{"compound": "amorphous HfO2", "system": "interstitial Cl", "method": "DFT-HSE06", "remark": "this method failed its lab check; a learned potential made the glass", "standard deviation of the (+1/0) charge transition level above the VBM across sites [eV]": 0.31, "standard deviation of the (0/-1) charge transition level above the VBM across sites [eV]": 0.18, "standard deviation of the (+1/-1) charge transition level above the VBM across sites [eV]": 0.20}
{"compound": "non-crystalline W25O75", "system": "Co_{W}", "method": "DFT-HSE06", "remark": "this method failed its lab check; a learned potential made the glass", "standard deviation of the (0/-1) charge transition level above the VBM across sites [eV]": 0.67, "standard deviation of the (-2/-3) charge transition level above the VBM across sites [eV]": 0.56, "standard deviation of the (-3/-4) charge transition level above the VBM across sites [eV]": 0.64, "standard deviation of the (0/-2) charge transition level above the VBM across sites [eV]": 0.43, "standard deviation of the (-1/-3) charge transition level above the VBM across sites [eV]": 0.40, "standard deviation of the (0/-3) charge transition level above the VBM across sites [eV]": 0.44}